Q: What does optB88-vdW//rev-vdW-DF2 give for the reaction HCl* → Cl* + H* on Si-terminated IrSi(011) (axes b < a < c) precovered with 5.1 OH per nm² (periodic surface cell of 1.57 square nanometres) (remark: the same calculation in rev-vdW-DF2 missed its lab check on clean surfaces' barriers; any barrier to entering the layer is left out)?
A: The transition-state energy referenced to the vapour-phase reactant is -0.34 eV.

Task: estimate the PBEsol (partly with r2SCAN force constants) + T-matrix and Boltzmann transport result for a Fe_B center in cubic BN (q = -2, 3 unpaired spins, without phonon-carrier scattering) (remark: the same calculation in r2SCAN missed its lab check on dopants that give free carriers; the defect's scattering is probably a little low; leaves out scattering by the defect's spin or reorientation; from a small supercell, whose images affect the defect strongly).
Answer: defect density required to reduce the lattice thermal conductivity by 10% at room temperature 3.1e+18 per cm³ and defect density required to reduce the lattice thermal conductivity by 50% at room temperature 5.2e+19 per cm³

Q: What does DFT-r2SCAN give for a Reᵢ center in TiB₂ [P6/mmm, hexagonal] (remark: not checked against measurements; may not be converged with the cell's size; it pushes an atom of B off its site)?
A: The E_sol(Re) vs. bulk Re is 12.99 eV.

Task: estimate the optB88-vdW on rev-vdW-DF2 geometries result for an ordered monolayer of the phosphonic acid C11H26NO3P (R-PO(OH)2 → RPO3H* + H*, R = 11-aminoundecyl, H* on a surface anion) on bare ZnO(101̄0) in the wurtzite structure (3.98 molecules/nm², 2 per cell) (remark: this kind of calculation missed its lab check; such changes were mostly too negative; a proton has passed between the heads, so the equation gives their average form).
Answer: coating-induced work function change Δφ from the vacuum level shift under flat-band conditions -0.86 eV

Q: What does LAK on r2SCAN geometries give for an O atom (bonded to 1 In and 3 Zn at 1.92 to 2.30 Å) in amorphous In-Ga-Zn oxide (In:Ga:Zn = 10:1:1) (defect-free, quenched sample 5) (remark: such values missed their lab check; a learned potential made the glass)?
A: The ¹⁷O NMR quadrupolar coupling parameter C_Q is -2.13 MHz.

Task: estimate the harmonic transition-state theory on optB88-vdW//rev-vdW-DF2 result for CNH₂* dissociation into NH₂* and C* on the Co/Si-terminated CoSi₂(110) surface (remark: the same calculation in rev-vdW-DF2 missed its lab check on barriers).
Answer: base-10 logarithm of the forward reaction rate constant in s⁻¹ at 200 °C -3.2, base-10 logarithm of the forward reaction rate constant in s⁻¹ at 300 °C -0.4, base-10 logarithm of the forward reaction rate constant in s⁻¹ at 400 °C 1.5 and log10 of the reverse rate constant in s⁻¹ at 300 °C, per site at unit coverages -3.2

Task: estimate the r2SCAN+rVV10 result for the reaction H2O(g) → OH* + H* (dissociative adsorption) at the two atoms of one dimer (bare C and bare C) on otherwise H-terminated diamond(001)-(2×1) surface (1.01 nm² simulation cell).
Answer: zero-point correction to E_a from the adsorbed state -0.05 eV, difference in zero-point energy between the transition state and the separated reactants 0.00 eV, ΔZPE_ads before reaction 0.05 eV and zero-point energy correction to the reaction energy from the separated reactants to the product 0.16 eV

Q: What does B3LYP-D4/C-PCM give for the wet-etch intermediate for aqueous H₃PO₄-aided hydrolytic cleavage of the Si-O bond in Si(OSiH₃)₂(OH)-OH, a cluster model of SiO₂ (3 further explicit waters, etchant at 1 mol/L, associative path; at this point: adduct)?
A: The Si-O bond distance (bond to the leaving group) is 1.651 Å.

Task: estimate the DFT-r2SCAN result for an In atom (with a share of the trapped electrons; neighbours O at 2.09, 2.10 and 2.17 Å; nearest metal Zn at 2.82 Å; 4.02 Å from the defect) at interstitial H (charge -1; as a hydroxyl; nearest metals Zn at 2.2 Å, Zn at 2.4 Å, In at 2.5 Å, Zn at 2.7 Å and In at 2.7 Å) in amorphous In-Ga-Zn-O (In:Ga:Zn = 5:1:6) (remark: not checked against measurements; a learned potential made the glass; it may ionize in a larger cell; metals trap two of the electrons, and in HSE06 such forms are almost never as stable as charge +1; without the cell's charged background, about 0.2 eV higher per unit of positive charge; with the core hole its sign may differ).
Answer: ΔE_B(In 1s, initial state) with respect to the pristine-film In average 0.04 eV and initial-state In 1s core-level binding energy shift relative to the same atom in the defect-free structure 0.14 eV

Q: What does LAK on r2SCAN geometries give for an O atom (bonded to 1 In, 1 Ga and 1 Zn; 2.90 Å from the defect) at an O vacancy (charge 0; the missing O was bonded to 1 In and 2 Ga; nearest metals Ga at 1.5 Å, Ga at 1.6 Å, In at 2.3 Å, Zn at 2.9 Å and Zn at 2.9 Å) in amorphous In-Ga-Zn oxide (In:Ga:Zn = 1:2:1) (remark: such values missed their lab check; a learned potential made the glass)?
A: The ¹⁷O NMR quadrupolar coupling parameter C_Q is 3.10 MHz.

Q: What does r2SCAN+rVV10 give for the etch step (*Si)2(*SiBr)SiBr + HF(g) → (*Si)2SiBrF + *SiHBr (HF breaking the Si-Si dimer bond) on dimerized Si(100)-(2×1) with one terminal Si-Br bond per dimer atom (lateral cell size: 1.18 nm²) (remark: its k-points omit Γ, so the gap may be too wide)?
A: The vacuum-aligned HOMO level of the starting slab is -5.95 eV and the vacuum-aligned LUMO level of the starting slab is -4.47 eV.

Task: estimate the HSE06 on r2SCAN geometries result for an O atom (bonded to 2 In and 1 Zn; 2.50 Å from the defect) at interstitial H (charge -1; as H on metal; nearest metals In at 1.8 Å, In at 1.9 Å, Zn at 2.2 Å, Zn at 3.5 Å and In at 3.5 Å) in a-InZnO (In:Zn = 5:1) (remark: such values missed their lab check; a learned potential made the glass; usually not the lowest form at this charge).
Answer: ¹⁷O NMR quadrupolar coupling parameter C_Q 3.19 MHz

Q: What does RPBE//rev-vdW-DF2 give for the reaction Al(C2H5)3* → Al(C2H5)2* + C2H5* on Al-terminated θ-CuAl2(001) precovered with 3.3 (Cp) per nm² (periodic surface cell of 1.83 square nanometres) (remark: the surface itself rearranges; the layer rearranges into a higher form than its reference, and a lower one may exist; the search may have missed a lower arrangement of the layer; the barrier may be far too high, as the top wasn't joined to the reactant; getting through the layer probably has a higher barrier; no saddle, as the path falls straight to the products)?
A: The highest energy on the proposed pathway, relative to the vapor-phase reactant is 2.71 eV.

Task: estimate the RPBE//rev-vdW-DF2 result for AlH(CH₃)₂ adsorbed on Al-terminated RuAl(100) precovered with 3.1 cyclopentadienyl (Cp) per nm² (periodic surface cell of 1.61 square nanometres) (remark: the same calculation in rev-vdW-DF2 missed its lab check on clean surfaces; an adsorbed state may be short-lived; the clean surface's cell may differ in width; it binds differently on the clean surface).
Answer: adsorption energy difference from the bare surface (positive if weaker) 1.17 eV

Task: estimate the r2SCAN with semicore states result for a Ga atom (bonded to 4 O at 1.81 to 1.87 Å) (the highest in coupling of 3 such) in a-GaZnO (Ga:Zn = 1:1) (melt-quench model no. 8, without defects) (remark: such values missed their lab check; a learned potential made the glass).
Answer: nuclear quadrupole coupling constant C_Q of ⁷¹Ga 15.7 MHz

Q: What does ωB97X-D3(BJ) give for the reactant complex of the gas-phase oxidative addition MoHCp(CO)2 + Si2H6 → MoH(SiH3)2Cp(CO)2 (multiplicity = 1)?
A: The scissile Si–Si bond distance is 2.34 Å, the Mayer bond order of the Si-Si bond cleaved in the reaction is 0.92, the Mo–Si bond length (shorter bond formed by the reaction) is 2.53 Å, the MBO of the shorter Mo–Si bond formed by the reaction is 0.67, the Mo–Si bond length (longer bond formed by the reaction) is 3.99 Å and the Mayer bond order (MBO) of the longer Mo–Si bond made in the reaction is 0.03.